Simulation summary

formula; symmetry; theory; heat of formation [eV atom⁻¹]
cubic zinc tin oxide (ZnSn3O4); Fm-3m, cubic; HSE06; -1.2